Computed values

silanol-terminated SiO2 (α-cristobalite, (101) face) with 4.9 single ≡Si–OH sites per nm², Hf atom (in Cl2HfO; bonded to O and 2 Cl, and to 2 O of the surface) of the adsorbed product of the step O-HfCl3* + O → O-HfOCl2* + Cl (earlier: HfCl4 binds at O-H and loses Cl as HCl), 0.61 nm⁻² coverage; PBEsol ΔSCF on r²SCAN+rVV10 geometries (remark: its lab check passed, but had no case like this; its calibration, in a metal, may not carry over; the product may have lower forms; less sure, as electrons probably drifted into a level that the hole pulls down; less sure for a transition metal in a compound); core-level Hf 4f7/2 binding energy (from the vacuum level of the adsorbate-free surface, calibrated to one measured line): 22.63 eV
a-HfO2 (6.7 OH/nm²), surface Hf atom (bonded to 7 O; 2.5 Å below the adsorbate-free surface's top heavy atom) beside reacted HCl (split into Cl (on Hf) and H (on O)), 0.84 nm⁻² coverage; r²SCAN ΔSCF on r²SCAN+rVV10 geometries (remark: its lab check passed, but had no case like this; one small patch, and a learned potential made the glass; its calibration, in a metal, may not carry over; other products may be lower; less sure for a transition metal in a compound); core-level Hf 4f7/2 binding energy (from the vacuum level of the adsorbate-free surface, calibrated to one measured line): 21.14 eV